Simulation summary

zinc blende GaN with Ca on 16.7% of the cation sites and Zr on 16.7% of the cation sites, stress-free, one quasi-random Ga32Ca8Zr8N48 cell by PBEsol (remark: not checked against measurements; sensitive to the k-mesh or electronic state) => total energy relative to the wurtzite structure 45.1 meV per formula unit
Y-doped layered hexagonal Al0.67Sc0.33N (16.7% of cation sites, layers held flat), zero pressure, one Al24Sc16Y8N48 SQS by r²SCAN+rVV10 (remark: not checked against measurements) => total energy relative to the wurtzite structure 89.3 meV per formula unit
NaCl-type AlN with B substituting 4.17% of the cations, zero pressure, one Al46B2N48 SQS by r2SCAN (remark: the same calculation in r2SCAN+rVV10 missed its lab check) => total energy relative to the wurtzite structure 387.5 meV per formula unit
rock salt AlN with Sc on 25% of the cation sites, stress-free, one quasi-random Al36Sc12N48 cell by HSE06 on r²SCAN+rVV10 geometries (remark: the same calculation in r2SCAN+rVV10 missed its lab check) => total energy relative to the wurtzite structure 160.3 meV per formula unit
Ga-substituted Al0.83Sc0.17N in the zinc blende structure, with a Ga cation site fraction of 50%, zero pressure, one Ga24Al16Sc8N48 SQS by PBEsol (remark: not checked against measurements) => total energy relative to the wurtzite structure 42.5 meV per formula unit
rs-GaN with 18.8% Si and 6.25% charge-compensating vacancies on the cation sites, zero pressure, one Ga36Si9N48 SQS by LDA (remark: the same calculation in r2SCAN+rVV10 missed its lab check) => total energy relative to the wurtzite structure 681.4 meV per formula unit
B3-type Zn0.67Mg0.33O:Ti with cation-site occupancies of 2.08% Ti and 2.08% compensating vacancies, zero pressure, one Zn30Mg16TiO48 SQS by HSE06 on r²SCAN+rVV10 geometries (remark: not checked against measurements) => total energy relative to the wurtzite structure 39.1 meV per formula unit
Ga-substituted Al0.75Sc0.25N in the zinc blende structure, with a Ga cation site fraction of 8.33%, zero pressure, one Al32Sc12Ga4N48 SQS by LDA (remark: not checked against measurements) => total energy relative to the wurtzite structure 89.7 meV per formula unit